Simulation summary

compound	case	functional	remark	result
clean (0001) surface of ruthenium	Si atom (bonded to 2 F, and to 3 Ru of the surface) of intact adsorbed SiF2, θ = 0.99 nm⁻²	RPBE ΔSCF on r²SCAN+rVV10 geometries	not checked against measurements	ΔBE(Si 2p3/2) vs. Si bonded to 2 F in gas-phase SiF2, after adding the work function Φ of the adsorbate-free surface -4.79 eV
a-SiO2 functionalized with OH at 4.1 groups/nm²	Si atom (in SiH2; bonded to 2 H, and to O and Si of the surface) of reacted SiH2 (inserted into a surface Si-O bond), θ = 0.69 nm⁻²	r²SCAN ΔSCF on r²SCAN+rVV10 geometries	not checked against measurements; one small patch, and a learned potential made the glass; the surface is metastable, as it has a lower form; other products may be lower	Si 2p3/2 binding energy shift relative to Si bonded to 2 H in gas-phase SiH2 -1.22 eV; initial-state contribution to the silicon 2p3/2 chemical shift from silicon with 2 bonded hydrogen neighbours in SiH2 vapour 0.55 eV; core-hole screening part of the Si 2p3/2 CLS relative to Si coordinated to 2 H in an isolated SiH2 molecule -1.77 eV
a-Al2O3 functionalized with OH at 7.2 groups/nm²	Si atom (bonded to O and 3 C) of intact adsorbed SiMe3(OH), θ = 0.90 nm⁻²	r²SCAN ΔSCF on r²SCAN+rVV10 geometries	not checked against measurements; one small patch, and a learned potential made the glass; the surface is metastable, as it has a lower form	core-level Si 2p3/2 binding-energy shift (relative to Si bonded to O and 3 C in gaseous SiMe3(OH)) 0.62 eV; initial-state part of the Si 2p3/2 shift (relative to Si bonded to O and 3 C in gaseous SiMe3(OH)) 1.45 eV; final-state (screening) part of the Si 2p3/2 shift (relative to Si bonded to O and 3 C in gaseous SiMe3(OH)) -0.83 eV